HSE06 gives the (001) face of Rb2CuCl2Br2 in Cmce (10.7 Å thick layer) a net magnetic moment μ of 0.1 μ_B/atom.
r2SCAN gives Ni3PdCu in Cmcm a net magnetic moment μ of 0.5 μ_B/atom.
r2SCAN predicts that the (100) surface of Ba2CrO3F in P4/nmm (3.9 Å film) has a net magnetic moment μ of 0.4 μ_B/atom.
PBEsol predicts that the (100) face of Sr2FeReO6 in I4/m (5.5 Å thick layer) has a net magnetic moment μ of 0.3 μ_B/atom.
r2SCAN predicts that the (100) face of HfCo2Ga5 in I4/mmm (7.8 Å thick layer) has a net magnetic moment μ of 0.2 μ_B/atom.
r2SCAN gives a (100) film of MnAu3 (about 8 Å thick, with Ag for the outermost Au) a net magnetic moment μ of 1.1 μ_B/atom.
PBEsol gives a film, in (100) orientation, of Fe10Si (≈10 Å thick, Fe → Co substitution at the outermost Fe sites) a net magnetic moment μ of 2.1 μ_B/atom.
r2SCAN gives the (0001) face of hexagonal U2N3 (17.0 Å thick layer) a net magnetic moment μ of 0.6 μ_B/atom.
LDA predicts that V4Se3S5 in Cm has a net magnetic moment μ of 0.1 μ_B/atom.
r2SCAN gives the (11-20) surface of alpha-Fe2O3 in R-3c (7.0 Å film) a net magnetic moment μ of 1.7 μ_B/atom.
HSE06 predicts that the (11-20) face of Cr2GaC in R-3m (4.3 Å thick layer) has a net magnetic moment μ of 1.2 μ_B/atom.
PBEsol predicts that the (11-20) surface of Li2NbVSe4 in P-6m2 (3.4 Å film) (remark: doubtful) has a net magnetic moment μ of 0.2 μ_B/atom.